Simulation summary

hexagonal boron nitride, vacancy–H defect pair (Va_N–Hᵢ), at the measured lattice, charge +1, spin 1/2, about Cs symmetry, nucleus: B with 3 N at 1.43 to 1.47 Å, 2.43 Å from the atom with the most spin, mean of 2 alike by DD-PBE0 on HSE06 geometries (remark: this charge is never the stable one) → ¹¹B Fermi contact term A_iso 12.0 MHz, ¹¹B anisotropic hyperfine constant b (A∥ = a + 2b) 1.57 MHz, nuclear quadrupole coupling constant of ¹¹B 3.65 MHz, ∫(ρ↑ − ρ↓) dV over the atom's Voronoi cell 0.011 electrons
the gas-phase dissociative ionization e⁻ + Zn(OtBu) → Zn⁺ + OtBu + 2 e⁻ by B2GP-PLYP-D3(BJ)//ωB97X-D3(BJ) (remark: not checked against measurements) → thermochemical threshold at 0 K 10.65 eV
gold in Fm3̄m, Au-site Sb at the (111) ISF by PBEsol on rescaled r2SCAN geometries (VASP) (remark: not checked against measurements) → segregation energy at the site closest to the fault plane (negative = bound) -0.134 eV
IrCl(CO)₃/HCHO thermal ALD process for Ir on Ir(111), doses: 10 Pa for 2 s then 100 Pa for 10 s, with 5 s purges by a mean-field microkinetic model on optB88-vdW//rev-vdW-DF2 (worse than guessing on published processes) (remark: this model missed its lab check; the model has no sink for the precursor's carbon, so any that stays limits growth; unlimited, CVD-like growth from an endless supply of gas, with solid C favoured) → net growth per cycle (GPC) of Ir at 400 °C 1800 atoms/nm²
reaction ZrF₄(OH₂)(g) → ZrF₄(g) + H₂O(g) by r2SCAN-D4//ωB97X-D3(BJ) (remark: not checked against measurements) → bond dissociation energy at 0 K 0.69 eV
InGaZnO₄ quenched into the amorphous state at 3 K ps⁻¹, O atom (bonded to 1 In, 1 Ga and 2 Zn; 2.92 Å from the defect) at interstitial H (charge -1; as a hydroxyl; nearest metals Ga at 2.4 Å, Ga at 2.4 Å, Zn at 2.5 Å, In at 3.1 Å and In at 3.2 Å) by LAK on r2SCAN geometries (remark: such values missed their lab check; a learned potential made the glass; metals trap two of the electrons, and in HSE06 such forms are almost never as stable as charge +1; includes a lasting rearrangement of the glass) → ¹⁷O QCC (C_Q) -2.53 MHz
NH3 adsorbed on Ni-terminated δ-Ni2Si(100) (axes b < a < c) by RPBE//rev-vdW-DF2 (remark: the same calculation in rev-vdW-DF2 missed its lab check on binding energies) → harmonic Gibbs free energy of adsorption at 10 Pa and 200 °C 0.29 eV, harmonic Gibbs free energy of adsorption at 10 Pa and 300 °C 0.51 eV, harmonic Gibbs free energy of adsorption at 10 Pa and 400 °C 0.72 eV
O in place of one Si atom 2.1 Å below the Sc-terminated ScSi(010) surface, axes c < a < b, O relaxes off the site by rev-vdW-DF2 → Δz of O from the topmost clean-surface atoms (positive outward) -2.91 Å, off-centre displacement of the oxygen atom 0.85 Å, minimum O–Sc interatomic distance 1.99 Å, partial charge on O from Bader analysis -1.39 e, Δr_max (host atoms) 0.35 Å
alpha-Al2O3 in R-3c, Cl on O's site next to F on O's site, charge 0, atom: Cl with 4 Al at 2.18 to 2.34 Å, 9 O at 2.65 to 2.81 Å and 1 F at 2.67 Å, part of the defect by r2SCAN meta-GGA → ground-state q_Bader(Cl) -0.91 e
isolated H⁰–Li⁰ atom pair, ΔE = E_pair − ΣE_atom, lowest electronic state identified by scalar-relativistic Hartree-Fock (remark: not checked against measurements) → interaction energy ΔE_int at 0.6 Å 13.08 eV, interaction energy ΔE_int at 0.7 Å 8.367 eV, interaction energy ΔE_int at 0.8 Å 5.078 eV, interaction energy ΔE_int at 0.9 Å 2.787 eV, interaction energy ΔE_int at 1 Å 1.206 eV, interaction energy ΔE_int at 1.1 Å 0.131 eV
Cu2O(100) with 5.6 bridging OH per nm² (a model of copper's native oxide), reaction O-H* + MoCl5 → O-MoCl4* + HCl at a full inhibitor layer of ethanol (bound by EtOH + OH* → C2H5O* + H2O; 5.6 per nm²), less one molecule per cell,, 1.43 nm² cell, gas at 10 Pa by transition-state theory on optB88-vdW//r2SCAN+rVV10 (remark: not checked against measurements; an unconfirmed saddle; the separated products may be too high; with estimated vibrations) → lg(r_net / s⁻¹) per site, competing pathways excluded, T = 250 °C 4.1, lg(r_net / s⁻¹) per site, competing pathways excluded, T = 400 °C 3.8, lg(r_net / s⁻¹) per site, competing pathways excluded, T = 550 °C 3.3
perovskite SrTiO₃ with 1 Mg_Ti and 2 Nb_Ti substitutions in 4 formula units, most stable configuration found, fully relaxed cell, P1 symmetry by r2SCAN+rVV10 (remark: not checked against measurements) → average Mg bond length 2.044 Å, shortest Mg bond length 2.030 Å, effective coordination number (ECoN) of Mg 6, maximum Mg displacement from the ideal position 0.02 Å, maximum O displacement from the ideal position 0.28 Å